According to r2SCAN meta-GGA, the Os$_4$ZnAl$_6$Si(001) surface in P2, monoclinic has a surface energy of 2.44 J/m².
According to r2SCAN meta-GGA, the (20-25) surface of Lu2CuAl3 in R-3m has a surface energy of 1.56 J/m².
According to r2SCAN meta-GGA, the BaLaAlSnO$_6$(210) surface in F$\bar{4}$3m, cubic has a surface energy of 1.38 J/m².
At the r2SCAN meta-GGA level, the AcGe(010) surface in Cmcm, orthorhombic shows a surface energy of 0.65 J/m².
At the r2SCAN meta-GGA level, the (041) surface of TaW2CoB3 in Cmcm shows a surface energy of 3.65 J/m².
At the r2SCAN+rVV10 level, the MgHg$_2$Cd$_2$Se$_5$(101) surface in I$\bar{4}$m2, tetragonal shows a surface energy of 0.49 J/m².
According to r2SCAN meta-GGA, the Sc(SH)S(11$\bar{2}$0) surface in R3m, rhombohedral has a surface energy of 0.65 J/m².
According to r2SCAN meta-GGA, the TiBeC(10$\bar{1}$4) surface in P6$_3$/mmc, hexagonal has a surface energy of 2.73 J/m².
At the r2SCAN meta-GGA level, the Ni$_4$Ge$_3$Si(016) surface in P2$_1$/m, monoclinic (spin-restricted) shows a surface energy of 1.54 J/m².
According to r2SCAN+rVV10, the K$_3$SbO$_4$(021) surface in P2/c, monoclinic has a surface energy of 0.55 J/m².
According to r2SCAN meta-GGA, the (11-20) surface of Na6O(CO3)2 in R-3 has a surface energy of 0.32 J/m².
According to r2SCAN meta-GGA, the (20-25) surface of YCu3Au2 in R3m has a surface energy of 1.47 J/m².
According to r2SCAN meta-GGA, the Zr$_3$CCl$_8$(311) surface in Fmmm, orthorhombic (remark: may be polar) has a surface energy of 0.00 J/m².
According to r2SCAN+rVV10, the Nb$_3$V(100) surface in Fm$\bar{3}$m, cubic has a surface energy of 2.70 J/m².
At the r2SCAN meta-GGA level, the Ba$_2$ZnS$_3$(111) surface in Pnma, orthorhombic shows a surface energy of 0.57 J/m².
According to r2SCAN meta-GGA, the (10-14) surface of TaCu3Po3Se in R3m (remark: may be polar) has a surface energy of 0.51 J/m².
According to r2SCAN+rVV10, the Al$_2$(TeO$_3$)$_3$(11$\bar{2}$2) surface in P6$_3$/m, hexagonal has a surface energy of 0.52 J/m².
At the r2SCAN+rVV10 level, the ScInS$_2$(0001) surface in R$\bar{3}$m, rhombohedral (remark: may be polar) shows a surface energy of 0.67 J/m².
At the r2SCAN meta-GGA level, the chalcopyrite BeSnAs$_2$(101) surface in I$\bar{4}$2d, tetragonal shows a surface energy of 0.83 J/m².
According to r2SCAN meta-GGA, the (010) surface of Be2GaPN4 in Pc has a surface energy of 1.81 J/m².
According to r2SCAN meta-GGA, the CaGe$_2$O$_5$(010) surface in Pbam, orthorhombic has a surface energy of 1.40 J/m².
At the r2SCAN meta-GGA level, the (100) surface of Na2WO4 in Fd-3m (remark: may be polar) shows a surface energy of 1.40 J/m².
According to r2SCAN+rVV10, the (210) surface of Ba2MgSe3 in Pnma has a surface energy of 0.58 J/m².
At the r2SCAN meta-GGA level, the (012) surface of Ca18Mg5PtO24 in P-1 shows a surface energy of 0.80 J/m².